formula & system & functional & remark & result \\
\hline
the gas-phase dissociative ionization e⁻ + Mn(iPr-amd)2 → Mn(iPr-amd)⁺ + iPr-amd + 2 e⁻ & iPr-amd: N,N'-diisopropylacetamidinato & ωB97M-V//ωB97X-D3(BJ) & not checked against measurements & thermochemical threshold energy at 0 K 9.92 eV \\
a-InGaZnO (In:Ga:Zn = 2:1:3) & O atom (bonded to 3 In and 1 Zn; 2.84 Å from the defect) at an O vacancy holding one H (charge -1; as H on metal; the missing O was bonded to 2 In and 2 Zn; nearest metals In at 2.2 Å, In at 2.3 Å, Zn at 2.4 Å, Ga at 2.9 Å and Zn at 3.0 Å) & r2SCAN meta-GGA & not checked against measurements; a learned potential made the glass; it may ionize in a larger cell; metals trap two of the electrons, and in HSE06 such forms are almost never as stable as charge +1; without the cell's charged background, about 0.2 eV higher per unit of positive charge; with the core hole its sign may differ & initial-state O 1s binding-energy shift (relative to its element's mean in the defect-free film) -0.17 eV; initial-state O 1s binding-energy shift (relative to the same atom without the defect) -0.01 eV \\